1. 4H-SiC (space group P6$_3$mc), Si–Al defect pair (Si$_\text{C}$–Al$_\text{Si}$), on the quasi-cubic site of C and the quasi-cubic site of Si, net spin 1 μB at charge 0 and 0 μB at charge -1: DD-r²SCAN + one-dimensional multiphonon theory with HSE06 coupling (remark: the pair isn't bound at some charges; other routes probably dominate; such values missed their lab check badly, and real capture can be far faster) direct multiphonon-emission cross section for conduction-band electron capture at 300 K, q = 0 1.8e-23 cm²